crystal, symmetry, case, method, remark, result
BaAg2HfS4, I222, -, r²SCAN, -, theoretical least direct gap 1.74 eV
Cd3SF4, R-3m, -, HSE06, -, theoretical least direct gap 2.15 eV
HgXe35, P-6m2, (30-32) surface, r2SCAN+rVV10, -, surface energy 0.07 J/m2
CsBa2Au3, Cmcm, -, r²SCAN, -, magnetic moment 0.00 μB/atom
Sm4Re3Al5, C2221, (110) surface, PBEsol, -, surface energy 1.52 J/m2
KInF3, P21/c, -, r2SCAN+rVV10, -, volume 17.8 Å³/atom
VNi5Ge3, P63/mcm, (10-10) surface, r²SCAN, -, surface energy 1.51 J/m2
Pd3As2, Ibam, -, r²SCAN, -, bulk modulus 136 GPa
Hf3SnO8, P2/c, -, r²SCAN, without LO-TO splitting, highest zone-center phonon 780 cm-1
KHTe2O6F2, P1, (001) surface, r2SCAN+rVV10, may be polar, surface energy 0.92 J/m2
Rb3Cr7O12, C2/m, -, r²SCAN, the magnetic order is undecided, magnetic moment 0.00 μB/atom
NiSeS, Pmn21, (110) surface, r2SCAN+rVV10, -, surface energy 0.61 J/m2
Hf2Tl2N, P-3m1, -, r²SCAN, -, density 13.58 g/cm³; energy above competing phases 203 meV/atom; cohesive energy 4.95 eV/atom; states at Fermi level 0.64 per eV per atom
Mg3Sc2Al8Te8S10, R-3m, -, HSE06+D3, -, volume 24.4 Å³/atom
(NH4)2ThW6(HS3)2(S2)4S2Cl12, P-1, -, HSE06+D3, -, theoretical band gap 2.99 eV
α-strontium metasilicate, C2/c, (10-1) surface, band alignment in G0W0 (on r2SCAN's bands), -, ionisation energy by G0W0 at the most stable face 9.19 eV; electron affinity by G0W0 at the most stable face 1.31 eV
CuVMo3S8, P21/c, -, HSE06, -, theoretical band gap 1.10 eV
Hf2TaC3, C2/m, -, r²SCAN, -, magnetic moment 0.00 μB/atom
Li3NbMo2Se4, P-1, "neutral Se-site vacancy, Se-rich growth conditions", r2SCANh, -, formation energy 3.95 eV
Rb2LiAgTeS, P2/m, -, HSE06+D3, -, theoretical least direct gap 2.58 eV; theoretical band gap with spin-orbit coupling 2.38 eV; density 4.65 g/cm³; energy above competing phases 69 meV/atom
BaCaSiO4, Pnma, -, an estimate of Ce³⁺'s light (r2SCAN+U ΔSCF and a learned potential's force constants), in a strongly distorted host, estimated Stokes shift of Ce³⁺ 0.36 eV; estimated width of each of Ce³⁺'s two emission bands at 300 K 237 meV
TaSi2N4, P63/mmc, -, r²SCAN, -, density 6.44 g/cm³; energy above competing phases 104 meV/atom; cohesive energy 6.39 eV/atom
Zr2MnSb3, P-4m2, -, r²SCAN, -, formation energy -0.53 eV/atom
Zn10GaTi12N24, P1, -, r²SCAN, the magnetic order is undecided, magnetic moment 0.02 μB/atom